Simulation summary

AsGa<sub>4</sub>N<sub>3</sub> in P-43m, #215, Pb substitutional on Ga (Pb<sub>Ga</sub>), 1 in 16
functional: DFT (PBEsol)
a-axis lattice constant: 4.842 Å
mean distance between the dopant and its 4 nearest neighbours: 2.340 Å
relative change in mean atomic volume: 2.702 %

CsSbF6 in R-3, (11-20) surface, 3.8 Å film
functional: r²SCAN+D3(BJ)
ionisation energy: 9.81 eV

InAlPSb in P3m1, (11-20) surface, 4.3 Å film
functional: r²SCAN+D3(BJ)
ionisation energy: 5.50 eV

Pb<sub>2</sub>Se<sub>3</sub>Sn (100) in Immm, #71, 10.7 Å film
functional: DFT (PBEsol)
remark: doubtful
work function φ: 4.18 eV

anatase-type SnO2 in I41/amd, (100) surface, 8.0 Å film
functional: HSE06@PBE
EA: 4.95 eV
experiment: SnO2 (rutile, P42/mnm): electron affinity 4.5 eV (approximate, from conduction band minimum versus vacuum)

BiLi<sub>6</sub>Sb in R-3m, #166, Zn substitutional on Li (Zn<sub>Li</sub>) (next to 1 Bi, 10 Li and 3 Sb), under -0.5% of biaxial strain in the (0001) plane ({111} on the underlying cubic axes), 1 in 24
functional: DFT (PBE)
remark: doubtful: it includes the strain energy of another functional's geometry
substitutional energy: 1.54 eV

SnSi3O8 in C2/m
functional: DFT (r2SCAN)
density: 5.216 g/cm³
nearest-neighbor distance averaged over all atoms: 1.804 Å
a-axis lattice constant: 8.559 Å
b-axis lattice constant: 5.666 Å
lattice constant c: 4.347 Å
lattice parameter β (conventional cell): 91.71 deg

PdSi<sub>2</sub>Ti in Pmn2<sub>1</sub>, #31
functional: DFT (PBE)
a-axis lattice constant: 3.916 Å
b-axis lattice constant: 5.865 Å
lattice constant c: 5.082 Å
density: 5.987 g/cm³
nearest-neighbor distance averaged over all atoms: 2.549 Å
shortest nearest-neighbor distance: 2.526 Å

Ni3Al4 in C2/m, (001) surface, 13.6 Å film
functional: DFT (PBEsol)
surface formation energy: 1.62 J m-2

CRe<sub>2</sub> in P6<sub>3</sub>/mmc, #194
functional: DFT (r2SCAN)
N(E) within ~0.2 eV of E<sub>F</sub>: 0.216 states/eV per atom

S<sub>2</sub>Se<sub>2</sub>SnZr in P2/m, #10, ultrathin sheet, 3 layers
functional: DFT-LDA
remark: doubtful
N(E) within ~0.2 eV of E<sub>F</sub>: 0.207 states/eV per atom

PbFCl-type BrCaH, ultrathin sheet, 3 layers
functional: PBE+D3(BJ)
ionisation energy: 6.78 eV

CoSiV (110) in F-43m, #216, 3.8 Å film
functional: DFT (PBEsol)
work function φ: 4.45 eV

CGe<sub>2</sub>O<sub>2</sub> in I-4m2, #119, ultrathin sheet, 1 layer
functional: PBE+D3(BJ)
effective mass of electrons: 0.33 m_0

GeTe, (100) film, about 12 Å thick
functional: DFT-LDA
ionisation energy: 4.39 eV

Al2InGaTeSe3 in Cm, sheet, 1 layer
functional: PBE+D3(BJ)
remark: doubtful
EA: 3.91 eV

MnP-type TeZr (001) in Pnma, #62, 7.0 Å film
functional: DFT (PBE)
nearest-neighbor distance averaged over all atoms: 2.897 Å
film thickness measured between the outermost atomic centers: 5.875 Å
shortest nearest-neighbor distance: 2.877 Å

ZrTa2HfN2 in P4mm, neutral Ta-on-Hf antisite, 24-atom cell, from the pure elements
functional: PET-MAD-S 1.6 (machine-learned potential)
formation energy E<sub>f</sub>: 0.17 eV

Al<sub>4</sub>Ga<sub>2</sub>Se<sub>3</sub>Te<sub>3</sub>, ultrathin sheet
functional: DFT-LDA
remark: doubtful
EA: 4.02 eV

CdPbSSe (11-20) in R3m, #160, 6.1 Å film
functional: DFT (PBEsol)
ionisation energy: 5.03 eV

WGe2 in I4/mmm, (110) surface, 11.7 Å film
functional: DFT-LDA
N(E) within ~0.2 eV of E<sub>F</sub>: 0.616 states/eV per atom

B<sub>6</sub>Ni<sub>23</sub> in Fm-3m, #225, Pt substitutional on Ni (Pt<sub>Ni</sub>) (next to 4 Ni), 1 in 23
functional: DFT (PBE)
a-axis lattice constant: 10.49 Å
mean distance between the dopant and its 4 nearest neighbours: 2.474 Å
relative change in mean atomic volume: 1.330 %

Ni, neutral O interstitial defect (O<sub>i</sub>), 27-atom cell
functional: DFT (PBE)
largest host-atom relaxation distance: 0.133 Å

K2NiF4-type F<sub>4</sub>K<sub>2</sub>Mn (001), 6.6 Å film
functional: DFT-LDA
largest on-site spin moment: 4.851 Bohr magnetons